Relaxed structures from a DFT study of N on O's site near the interface of amorphous Al2O3 on amorphous InGaZn4O7

They can include metastable forms and reference structures, such as a clean host or a free molecule. Learned potentials proposed many of the starting structures, and made any amorphous part.

A periodic cell (Al104Ga22In22NO309Zn88, charge +1), relaxed in HSE06:
546
Lattice="11 11 0 -11 11 0 0 0 25.5228" pbc="T T T"
Zn 3.53 4.371 0.016
Al -7.387 12.349 0.012
Al 3.622 12.348 0.035
Zn 3.577 15.39 0.059
Zn 0.553 1.339 0.17
O -2.45 7.753 0.172
Zn 0.562 12.359 0.193
O -5.517 14.863 0.155
O 5.526 14.897 0.177
O -2.423 18.77 0.177
Al -0.317 4.568 0.315
Al -0.305 15.606 0.345
Zn 2.261 17.963 0.33
Zn 2.212 7.002 0.414
Zn -0.496 7.894 0.429
Zn -5.907 8.632 0.369
Zn 5.087 8.655 0.385
Zn -0.467 18.919 0.434
Ga -4.367 11.494 0.5
Ga 6.648 11.501 0.499
O -4.012 9.724 0.572
O 7.01 9.733 0.568
In -3.436 5.817 0.671
In -3.409 16.84 0.672
O -7.8 8.835 0.754
O 3.198 8.856 0.785
O 2.994 5.597 1.406
O -4.986 7.195 1.423
O 6.014 7.212 1.414
Zn -2.383 13.292 1.416
Zn 8.618 13.303 1.407
O 2.997 16.622 1.428
O -7.064 12.876 1.669
O 3.96 12.861 1.693
O -0.564 1.554 1.812
O -0.566 12.562 1.83
O -3.229 3.985 2.067
O -0.124 4.456 2.099
O 0.885 7.585 2.089
In -3.249 8.45 2.108
In 7.747 8.457 2.112
O -4.143 12.364 2.101
O 6.879 12.363 2.102
O -3.23 14.98 2.051
O -0.134 15.499 2.128
O 0.862 18.615 2.098
In -5.283 14.203 2.245
In 5.721 14.191 2.274
Zn 4.462 6.519 2.357
Zn 4.464 17.522 2.385
Zn 1.367 5.673 2.57
O -2.32 6.593 2.559
Zn -8.628 8.901 2.591
Zn 2.366 8.908 2.633
Zn 1.366 16.721 2.57
O -2.355 17.586 2.55
Zn -0.273 10.899 2.798
Zn 10.705 10.899 2.78
O -1.459 9.361 2.936
O -9.322 10.686 3.034
O 1.683 10.693 3.029
Ga -7.944 11.967 3.028
O -1.463 20.357 2.952
Ga 3.058 11.964 3.053
Zn 0.339 2.783 3.151
Zn 0.338 13.804 3.154
O -6.112 15.885 3.297
O 4.866 15.87 3.311
Zn -0.514 7.685 3.521
Zn -0.501 18.703 3.547
In -2.052 4.82 3.638
O -7.206 7.92 3.615
O 3.804 7.906 3.611
O -4.041 9.58 3.629
O 6.961 9.581 3.64
In -2.063 15.825 3.633
O 2.182 2.441 3.8
O -6.604 11.019 3.827
O 4.411 11.013 3.835
Zn -4.696 11.642 3.848
O 2.183 13.458 3.793
Zn 6.322 11.639 3.852
O 1.973 5.437 4.439
Zn -5.707 8.935 4.434
Zn 5.285 8.944 4.438
O 5.562 13.534 4.363
O -5.477 13.551 4.35
O 1.957 16.481 4.445
In 3.474 3.844 4.614
Ga -2.357 10.005 4.585
Ga 8.647 10.003 4.599
In 3.426 14.873 4.643
O -0.783 3.387 4.682
O -0.789 14.403 4.688
Zn -5.242 5.709 4.834
O 0.93 8.363 4.839
O -0.73 11.153 4.783
O 10.282 11.161 4.778
Zn -5.235 16.727 4.83
O 0.93 19.396 4.873
O -1.02 6.288 5.023
O -1.043 17.317 5.02
Zn 2.614 7.292 5.06
Zn -9.95 10.346 5.128
Zn 2.615 18.327 5.082
Zn 0.995 10.305 5.232
O -3.415 5.016 5.276
O -3.33 11.427 5.34
O -3.416 16.012 5.279
O 7.678 11.414 5.362
O -4.657 7.364 5.553
O 6.362 7.37 5.566
In 0.402 4.81 5.732
Zn -6.752 11.467 5.713
Zn 4.272 11.486 5.715
In 0.384 15.847 5.733
O -2.072 8.611 5.759
O -2.067 19.634 5.798
Ga -2.88 6.852 5.896
Zn 9.419 12.534 5.935
Zn -1.573 12.555 5.92
Ga -2.865 17.861 5.91
O -6.353 15.643 6.08
O 4.645 15.633 6.087
O -5.921 9.743 6.186
O 5.074 9.738 6.199
O -8.6 11.214 6.221
O 2.415 11.239 6.181
In -4.551 14.224 6.173
In 6.451 14.216 6.183
In -0.253 7.906 6.57
In -0.243 18.96 6.601
O 1.803 3.567 6.7
O 1.805 14.608 6.671
O 3.258 7.708 6.828
Zn -4.373 10.806 6.888
Zn 6.627 10.8 6.912
O 3.248 18.736 6.855
Zn 1.506 1.653 7.035
O -5.634 12.462 6.999
O 5.382 12.456 7.019
Zn 1.537 12.68 7.013
O -2.803 13.464 7.136
O 8.195 13.454 7.144
Zn -5.678 8.129 7.221
Zn 5.336 8.129 7.234
O 0.573 6.139 7.419
O 0.749 9.468 7.422
Zn 2.802 9.585 7.395
O 0.564 17.173 7.417
Zn -8.235 9.589 7.472
O -0.3 1.454 7.616
O -0.286 12.488 7.577
O 0.757 20.43 7.571
O -2.258 6.888 7.711
O -2.271 17.902 7.739
Zn 4.702 5.124 7.964
Zn 4.689 16.118 7.972
Zn 2.339 6.775 8.215
O 6.257 15.035 8.195
O -4.727 15.051 8.189
Zn 2.326 17.81 8.252
O -4.236 9.638 8.417
Ga 1.974 3.831 8.544
O -5.397 6.759 8.534
O 5.616 6.758 8.546
O 6.764 9.658 8.461
Ga 1.975 14.851 8.528
Zn -1.3 2.84 8.559
Zn 0.056 10.831 8.589
Zn -6.757 12.192 8.558
Zn 4.243 12.176 8.574
Zn -1.271 13.867 8.55
Zn 0.03 21.819 8.671
Zn -3.689 5.61 8.842
Zn -3.973 13.378 8.787
Zn 7.006 13.353 8.797
Zn -3.669 16.633 8.83
Zn -0.743 5.695 8.949
O -7.152 10.315 8.944
O 3.834 10.296 8.885
O 2.566 13.131 8.866
Zn -0.729 16.729 8.949
O -8.412 13.136 8.953
O 3.14 5.106 9.128
In -2.682 8.49 9.096
In 8.326 8.525 9.132
O 3.118 16.139 9.112
O -2.2 4.449 9.347
O 0.413 15.023 9.448
O -2.185 15.474 9.364
O 0.414 3.994 9.461
O -1.492 10.107 9.628
O 9.508 10.116 9.744
O 2.379 7.712 9.837
O -5.298 12.415 9.897
O 5.697 12.401 9.928
O 2.418 18.734 9.894
Zn -5.295 10.228 10.049
Zn 5.717 10.257 10.117
O -2.41 13.045 10.079
O 8.563 13.022 10.095
O 1.165 10.971 10.213
O -0.537 7.098 10.259
O -9.812 10.967 10.264
O -0.497 18.118 10.272
O -3.462 7.078 10.389
Zn -5.475 7.282 10.395
Zn 5.556 7.277 10.41
O -3.436 18.1 10.428
In 2.845 9.611 10.636
In -8.135 9.628 10.719
Ga -2.426 11.346 10.753
Ga 8.575 11.367 10.884
In 2.144 12.701 10.939
Ga 1.106 7.239 11.036
In -8.865 12.693 10.996
Ga -2.569 3.654 11.115
Ga -2.542 14.694 11.118
Ga 1.13 18.267 11.079
Zn 3.499 5.12 11.193
O 4.757 8.842 11.205
Zn 3.481 16.121 11.227
O -6.218 8.862 11.256
Zn -0.22 9.912 11.296
O -3.822 10.39 11.32
Zn 0.414 4.381 11.418
O 7.185 10.377 11.418
Ga -5.538 13.453 11.367
Ga 5.4 13.492 11.368
O 3.698 14.197 11.442
O -4.358 14.887 11.372
O 6.617 14.897 11.357
Zn 0.383 15.431 11.426
Zn -0.19 20.986 11.416
O -7.218 14.201 11.63
Zn -2.02 6.923 11.702
O 3.513 11.334 11.716
Zn -1.957 17.977 11.7
O -1.398 4.907 11.854
O -7.582 11.333 11.905
O -1.427 15.989 11.903
O 1.726 5.76 12.045
O 4.96 6.136 11.966
O -6.042 6.154 11.954
O 1.188 8.802 11.982
O -1.22 11.33 12.133
O 0.692 13.64 12.107
O 1.719 16.776 12.083
O 1.208 19.817 12.059
O 0.789 2.662 12.236
O 9.84 11.444 12.196
O -1.641 8.625 12.601
O -1.597 19.608 12.715
Zn -4.526 5.289 12.785
Zn -4.497 16.298 12.782
O -2.532 2.604 12.904
O -2.47 13.626 12.884
Zn -6.232 7.866 12.987
Zn 4.673 7.884 12.953
Zn -3.261 9.608 12.987
Ga -0.791 12.864 13.018
Zn 7.709 9.51 13.068
O -5.313 12.547 13.054
O 5.615 12.668 13.121
Ga -0.79 1.987 13.186
Al 4.098 11.573 13.332
Al -6.85 11.566 13.459
O -3.002 6.239 13.616
Zn -0.029 8.579 13.623
Zn 0.057 19.591 13.711
Zn -1.333 5.284 13.801
O 2.946 7.617 13.833
Zn -6.71 14.367 13.802
O -3.09 17.173 13.806
Zn -1.364 16.349 13.878
O 3.052 18.561 13.897
Al 1.986 6.106 13.975
Ga -3.848 13.277 14.046
Al 2.064 17.085 14.04
O 6.257 8.318 14.094
O -4.611 8.379 14.111
O 3.102 12.689 14.14
Ga 7.124 13.398 14.127
Zn 1.524 13.792 14.12
Zn 4.32 14.227 14.079
Zn 1.632 2.607 14.211
O 0.167 6.669 14.204
O 4.208 10.046 14.224
O 2.79 15.458 14.242
O 2.777 4.454 14.252
O -4.807 14.924 14.305
O 0.299 17.728 14.331
O -0.484 3.72 14.415
O -6.754 10.015 14.365
O -7.64 12.746 14.421
O -0.285 14.94 14.431
O 6.223 15.058 14.351
O 0.222 1.222 14.469
O 0.081 12.387 14.493
O 7.157 10.601 14.628
O -3.781 10.729 14.579
O 1.128 9.724 14.673
Al 2.77 9.067 14.842
O 1.26 20.653 14.868
Al -3.379 7.346 14.959
Al -8.125 8.947 14.961
Al -3.688 18.263 15.093
Al -5.181 9.81 15.238
Al 5.687 9.763 15.252
Al 0.329 11.053 15.521
Al -10.684 10.96 15.614
O -1.895 7.862 15.838
O 7.808 12.843 15.791
O -3.183 12.931 15.768
N 1.855 6.061 15.902
O 9.659 10.307 15.936
Al 0.151 6.843 16.042
O -1.315 10.476 15.973
Al 8.071 11.113 16.004
Al -2.895 11.221 16.002
Al -4.872 15.546 16.013
Al 5.968 15.807 16.035
O 4.424 16.667 16.04
O 1.984 17.023 16.036
Al -0.245 3.831 16.123
O 6.229 6.295 16.143
O 4.588 14.184 16.131
Al -0.134 14.796 16.138
Al 0.378 17.684 16.13
O -2.274 18.664 16.11
Al 2.842 4.404 16.181
O 3.334 6.218 16.18
O -4.139 6.429 16.233
Al 3.062 15.392 16.165
O 1.463 3.21 16.281
O 1.577 14.247 16.283
O -6.395 14.554 16.291
O 3.117 8.965 16.506
O -5.637 11.281 16.545
O -0.873 5.482 16.598
O -7.823 8.441 16.606
O 5.327 11.142 16.556
O 6.248 8.812 16.674
O -4.619 8.979 16.698
O -0.694 16.442 16.723
O -3.346 15.247 16.873
O -3.575 4.182 16.958
Al -1.263 9.033 16.983
O 0.941 11.519 17.022
Al -1.37 19.867 16.994
O 0.341 8.302 17.071
O -10.185 11.533 17.123
Al 4.851 12.755 17.125
Al -6.175 12.905 17.083
O 0.298 19.197 17.054
O -1.15 2.937 17.263
O -1.066 13.89 17.262
Al 3.501 17.488 17.386
Al -2.439 5.403 17.549
Al 1.65 12.97 17.531
Al -2.927 13.582 17.497
Al 7.969 13.561 17.503
Al 1.558 1.982 17.587
Al -2.239 16.414 17.618
Al 1.957 8.814 17.747
O 7.69 10.888 17.739
O -3.261 11.075 17.748
Al 6.292 7.36 17.781
Al -4.583 7.512 17.791
Al 1.908 19.667 17.842
Al 3.41 6.234 17.932
O -7.726 12.57 17.905
Al 6.013 10.162 17.963
Al -4.918 10.324 17.972
O 3.307 12.515 17.971
O 3.135 15.711 17.954
O 2.934 4.573 18.061
O -4.789 13.487 18.126
O 6.179 13.344 18.2
O -5.995 6.636 18.439
O 5.021 6.351 18.544
O -3.286 17.526 18.504
O -3.235 6.627 18.572
O 2.38 18.179 18.6
O 2.377 7.354 18.67
O -1.536 9.467 18.682
O -1.512 20.416 18.681
O -8.758 10.055 18.831
O 2.16 10.079 18.927
O 1.131 13.915 18.934
O 1.053 2.886 19.013
O 5.843 8.717 19.045
O 8.777 12.86 19.037
Al -0.845 3.072 19.117
O -1.862 4.587 19.109
O -5.023 8.889 19.066
O -2.19 12.943 19.087
Al -0.74 14.072 19.13
Al 8.908 11.102 19.217
Al -7.655 11.377 19.236
O -1.763 15.595 19.154
O 5.083 11.09 19.331
O -5.885 11.23 19.312
Al -2.053 11.179 19.256
Al 3.32 11.349 19.302
Al 2.528 15.167 19.487
Al 2.461 4.082 19.699
Al -5.203 14.077 19.72
Al 5.734 14.091 19.719
O -4.567 4.695 20.031
O 1.091 5.353 20.071
Al -5.819 5.939 20.052
Al -1.039 8.54 20.082
O 3.945 14.09 20.12
O -4.495 15.654 20.142
O 1.146 16.271 20.068
O 0.736 19.418 20.13
Al -0.99 19.521 20.081
Al -2.85 5.649 20.155
Al 5.229 5.86 20.231
O -7.003 14.048 20.15
Al -2.824 16.612 20.171
O 0.676 8.449 20.251
O -0.345 11.279 20.287
O 10.672 11.255 20.265
Al 2.039 17.941 20.32
Al 1.901 7.054 20.375
Al -9.813 10.159 20.411
O -1.754 18.045 20.441
O -1.681 7.014 20.47
Al 1.153 10.182 20.473
Al -5.953 8.631 20.551
Al 5.003 8.621 20.597
O -3.224 10.825 20.566
O 7.75 10.779 20.559
O 3.572 16.575 20.628
O 3.569 5.527 20.65
O -8.539 11.428 20.772
O 2.441 11.451 20.847
Al -4.875 11.327 20.866
Al 6.103 11.326 20.858
O -0.552 3.062 20.959
O -7.68 8.32 20.954
O 3.288 8.319 21.014
O -0.438 14.021 20.961
O -4.997 13.061 21.149
O 5.904 13.051 21.14
O -5.131 7.154 21.166
O 5.853 7.156 21.238
Al 0.453 4.436 21.411
Al 0.596 15.355 21.439
Al -0.271 1.446 21.648
O -5.697 9.975 21.641
O -1.506 9.199 21.668
O 5.291 9.973 21.665
Al -0.246 12.431 21.711
O -1.467 20.193 21.661
O 2.093 3.808 21.936
Al -6.609 13.585 21.864
Al 4.261 13.622 21.859
O -2.656 5.564 22.018
O -2.595 16.552 22.032
O 2.207 14.762 22.059
O 1.837 17.63 22.124
O 1.817 6.647 22.155
Al -1.976 7.309 22.197
Al -2.592 10.504 22.246
Al 8.411 10.49 22.232
Al -1.984 18.305 22.191
O -10.031 10.066 22.347
O 0.908 10.135 22.404
Al 3.243 5.324 22.498
O -1.766 12.143 22.549
O 9.231 12.13 22.52
Al 3.293 16.331 22.504
Al -8.638 11.318 22.557
Al 2.342 11.341 22.632
Al -8.02 8.064 22.724
O -7.003 12.123 22.748
Al 2.981 8.052 22.782
O 3.971 12.146 22.803
O -6.288 15.067 22.814
O 4.719 15.076 22.819
O 1.078 1.621 22.884
O -0.271 4.858 22.969
O -3.371 7.935 23.015
O 7.631 7.932 23.029
O -4.165 11.32 22.992
O 6.838 11.316 22.992
O 1.067 12.648 22.974
O -0.196 15.805 22.974
O -6.78 6.826 23.139
Al -5.019 7.209 23.07
Al 5.967 7.223 23.128
O 4.203 6.795 23.173
Al -2.09 4.606 23.349
O -0.57 7.51 23.284
O -0.558 18.488 23.251
Al -0.399 9.322 23.399
Al -5.927 10.545 23.378
Al 5.064 10.563 23.389
O -3.447 14.392 23.412
O 7.541 14.38 23.397
Al -2.031 15.586 23.354
Al -0.375 20.306 23.356
O -7.734 9.844 23.465
O 3.247 9.836 23.491
Al 7.894 12.661 23.541
Al -3.113 12.669 23.555
Al 0.825 17.36 23.645
Al 1.627 3.251 23.711
Al 0.804 6.36 23.667
Al 1.653 14.29 23.79
O 8.973 9.949 23.894
O -2.047 9.955 23.915
O 2.245 5.048 24.046
Al -4.964 15.222 24.018
Al 6.035 15.216 24.009
O -5.25 8.863 24.082
O 5.741 8.863 24.095
O 2.293 16.107 24.092
O -4.457 5.874 24.206
O 1.938 7.855 24.241
O -4.465 16.878 24.235
O 1.944 18.87 24.194
Al -3.31 8.886 24.556
Al 7.714 8.896 24.561
O -7.997 13.717 24.7
O 3.024 13.747 24.773
O 0.377 3.153 25.05
Al -8.876 9.57 24.979
Al 2.113 9.571 25.012
O -1.94 4.735 25.131
O 0.294 9.526 25.104
O -5.958 11.406 25.072
O 5.048 11.401 25.09
O 0.41 14.189 25.122
O -1.915 15.754 25.128
O 0.306 20.535 25.064
O -3 12.475 25.274
O 8.013 12.478 25.264
O 0.338 6.141 25.423
O 0.355 17.168 25.417
O -8.828 11.318 25.478
O 2.171 11.33 25.469
